compound, case, functional, remark, "core-level Zr 3d5/2 binding energy (from the vacuum level of the adsorbate-free surface, calibrated to one measured line) [eV]"
"hydroxylated monoclinic ZrO2(001), with 7.5 bridging OH per nm²", "surface Zr atom (bonded to 6 O, and to O of the adsorbate; 1.1 Å below the adsorbate-free surface's top heavy atom) beside the adsorbed product of the step O-H* + MoO2Cl2 → O-MoO2Cl* + HCl, coverage 0.93 per nm²", r²SCAN ΔSCF on r²SCAN+rVV10 geometries, "its lab check passed, but had no case like this; its calibration, in a metal, may not carry over; the product may have lower forms; less sure for a transition metal in a compound", 186.50